According to r2SCAN meta-GGA, hexagonal molybdenum monocarbide (P6₃/mmc, #194) has a volume of 10 Å³/atom. According to DFT (PBE), rock-salt InN (Fm-3m) has an energy of formation of 0.3 eV/atom. When InN (P63mc) is measured, the formation enthalpy is -0.104 eV/atom (298 K). At the PET-OMat-S (machine-learned potential) level, FeTaO4 (F222) (+0.8% uniaxial strain along [100]) shows an energy relative to the unstrained cell of 0.571 meV/atom and a uniaxial stress, positive in tension of 1.937 GPa. At the PBE+U level, monoclinic V₂Ba₄O₇ (P2₁/c, #14) shows a largest spin moment on one atom of 1.830 μB. At the PET-OMat-S+D3(BJ) (machine-learned potential) level, In4GaAs2Sb3 (Cm) shows a volume of 31 Å³/atom. According to DFT (PBEsol), MgPd6Au (P4/mmm) (+1.5% biaxial strain in the (110) plane) has a calculated band gap of 0.0 eV. At the GW (G₀W₀@PBE) level, trigonal ZnBeO₂ (P3m1, #156) shows a calculated smallest direct gap of 3.955 eV. At the PBEsol+U level, TiSiO4 (Pmn21) (on the lattice of SnSiO4) shows a calculated smallest direct gap of 2.087 eV. At the rev-vdW-DF2 level, 2H-tungsten ditelluride (-0.75% (0001) biaxial strain) shows a mean electron mass of 0.40 m_e. At the DFT (PBEsol) level, rhombohedral Ti₂BiLiO₆ (R3, #146) (-1.5% (0001) biaxial strain) shows a strain normal to the (0001) plane of 0.961 %. According to PBE0@PBE, rhombohedral sodium yttrium oxide (R-3m, #166) has a calculated band gap of 6.6 eV. At the HSE06@PBE level, tetragonal ordered W₀.₅Mo₀.₅O₃ (P4mm, #99) shows a calculated smallest direct gap of 1.785 eV. At the PET-OMat-S (machine-learned potential) level, a sheet of Pb2SSe (remark: without LO-TO splitting) shows a top optical phonon of 236 cm-1. According to DFT (PBE), rhombohedral Sc₄YN₅ (R-3m, #166) has a shear modulus (Hill average) of 142.8 GPa, a Young's modulus (Hill average) of 341.8 GPa, an elastic constant C11 of 379.8 GPa, an elastic constant C12 of 95.40 GPa, an elastic constant C13 of 85.92 GPa and an elastic constant C33 of 396.6 GPa. According to SevenNet-l3i5 (machine-learned potential), tetragonal Al₄PbBaTe₈ (P422, #89) (+1.5% (001) biaxial strain) has a volume of 36 Å³/atom. At the PBE+D3(BJ) level, monoclinic Bi₂Hg₃S₂Cl₈ (C2/m, #12) shows an energy of formation of -0.8 eV/atom.